First-principles data

crystal, symmetry, system, functional, result
orthorhombic hafnium digermanide, "Fddd, orthorhombic", -, DFT-PBE, electronic density of states near the Fermi level (within about 0.2 eV) 0.341 states/eV per atom
monoclinic Hf2Zr3N5, "C2/m, monoclinic", +1.5% shear strain between [001] and [010], DFT-PBE, electronic density of states near the Fermi level (within about 0.2 eV) 0.317 states/eV per atom
AgGa2, P4/mmm, -, DFT-r2SCAN, electronic density of states near the Fermi level (within about 0.2 eV) 0.324 states/eV per atom; Fermi velocity averaged over the Fermi surface 10.06 10⁵ m/s
rhombohedral Au4SnBi, "R3, rhombohedral", at 8 GPa, DFT-r2SCAN, electronic density of states near the Fermi level (within about 0.2 eV) 0.303 states/eV per atom